DFT results

Task: estimate the PBEsol+DMFT result for Ru4Ag2Cu5Ni (space group Cm, No. 8).
Answer: highest long-lived on-site d-electron moment in the paramagnetic (PM) phase 0.466 Bohr magnetons, largest equal-time local magnetic moment of any d shell 1.590 Bohr magnetons and quasiparticle mass enhancement 1/Z 1.443

Q: What does PBEsol+DMFT give for the neutral Hf vacancy (VHf) in HfFe4Al (space group F-43m, No. 216) (24-atom cell)?
A: The highest long-lived on-site d-electron moment in the paramagnetic (PM) phase is 1.106 Bohr magnetons and the largest equal-time local magnetic moment of any d shell is 2.039 Bohr magnetons.

Task: estimate the PBEsol+DMFT result for V3S4 (space group P6_3/m, No. 176).
Answer: highest long-lived on-site d-electron moment in the paramagnetic (PM) phase 0.441 Bohr magnetons and largest equal-time local magnetic moment of any d shell 1.889 Bohr magnetons

Q: What does PBEsol+DMFT give for Mn2IrRh2PtGa2 (space group P-4m2, No. 115)?
A: The highest long-lived on-site d-electron moment in the paramagnetic (PM) phase is 3.871 Bohr magnetons and the largest equal-time local magnetic moment of any d shell is 3.987 Bohr magnetons.